compound, space group, system, functional, remark, result
Ti2NiSi2, P4/mbm, -, r2SCAN meta-GGA, -, density 5.093 g/cc; average nearest-neighbor distance 2.398 Å; a-axis lattice constant 5.964 Å; lattice parameter c 3.861 Å; mean distance between the nickel site and the 4 closest atoms 2.309 Å
Bi2Sb2Se3Te3, R3m, "ordered, space group R3m, 0% unlike pairs", r²SCAN+D3(BJ), -, density 6.912 g/cc; average nearest-neighbor distance 2.964 Å; a-axis lattice constant 4.210 Å; lattice parameter c 120.3 Å
Nb2V2Si3, C2/m, -, r2SCAN meta-GGA, -, density 6.089 g/cc; average nearest-neighbor distance 2.477 Å; a-axis lattice constant 9.642 Å; b-axis lattice constant 3.469 Å; lattice parameter c 6.593 Å; β (conventional cell) 113.1 degrees
ZrMoN2, P4/mmm, -, DFT (PBEsol), -, density 8.250 g/cc; average nearest-neighbor distance 2.209 Å; a-axis lattice constant 3.123 Å; lattice parameter c 4.439 Å; mean distance between the zirconium site and the 6 closest atoms 2.212 Å
Y2Zr2BiSb, Cmmm, -, r2SCAN meta-GGA, -, density 7.361 g/cc; average nearest-neighbor distance 3.083 Å; a-axis lattice constant 6.090 Å; b-axis lattice constant 16.81 Å; lattice parameter c 6.089 Å
Co4Zn3Sn, I4/mmm, -, r2SCAN meta-GGA, -, density 9.378 g/cc; average nearest-neighbor distance 2.475 Å; a-axis lattice constant 4.113 Å; lattice parameter c 11.52 Å; mean distance between the cobalt site and the 14 closest atoms 2.678 Å
Cu6Sn2BiSb, P-6m2, -, r2SCAN meta-GGA, -, density 8.631 g/cc; average nearest-neighbor distance 2.561 Å; a-axis lattice constant 4.434 Å; lattice parameter c 10.73 Å; mean distance between the tin site and the 8 closest atoms 2.808 Å
Sc2TiO, P63/mmc, -, r2SCAN meta-GGA, -, density 3.980 g/cc; average nearest-neighbor distance 2.450 Å; a-axis lattice constant 3.129 Å; lattice parameter c 15.13 Å; mean distance between the titanium site and the 12 closest atoms 3.079 Å
CuAsSe4, C2/c, -, DFT (PBEsol), -, density 5.158 g/cc; average nearest-neighbor distance 2.321 Å; a-axis lattice constant 9.177 Å; b-axis lattice constant 7.673 Å; lattice parameter c 8.427 Å; β (conventional cell) 99.58 degrees
C6F4Br2, P21/c, -, r²SCAN+D3(BJ), -, density 2.670 g/cc; average nearest-neighbor distance 1.430 Å; a-axis lattice constant 7.680 Å; b-axis lattice constant 5.860 Å; lattice parameter c 8.700 Å; β (conventional cell) 102.1 degrees
MgZn3SeTe3, P3m1, -, DFT (PBEsol), -, density 5.098 g/cc; average nearest-neighbor distance 2.583 Å; a-axis lattice constant 4.258 Å; lattice parameter c 14.15 Å; mean distance between the zinc site and the 4 closest atoms 2.592 Å
Mg3InN3, P63/mmc, -, DFT (PBEsol), -, density 3.751 g/cc; average nearest-neighbor distance 2.021 Å; a-axis lattice constant 3.578 Å; lattice parameter c 18.34 Å; mean distance between the indium site and the 2 closest atoms 1.980 Å
Au3Bi3Te5Se, Cm, -, r2SCAN meta-GGA, "doubtful: the cells may differ in a second way, such as a distortion that only some of them made, so their differences needn't come from the stated change", density 8.595 g/cc
Mg3Pt4Ga, P4/mmm, -, DFT (PBEsol), -, density 12.62 g/cc; average nearest-neighbor distance 2.690 Å; a-axis lattice constant 2.927 Å; lattice parameter c 14.18 Å; mean first-shell distance at the Pt site 2.829 Å
Fe7Ga, I4/mmm, -, r2SCAN meta-GGA, -, density 8.053 g/cc; average nearest-neighbor distance 2.473 Å; a-axis lattice constant 4.064 Å; lattice parameter c 11.50 Å; mean distance between the gallium site and the 14 closest atoms 2.665 Å
InGa5BSb7, R3m, -, r2SCAN meta-GGA, -, density 5.573 g/cc; average nearest-neighbor distance 2.592 Å; a-axis lattice constant 4.297 Å; lattice parameter c 74.17 Å; mean first-shell distance at the Sb site 2.639 Å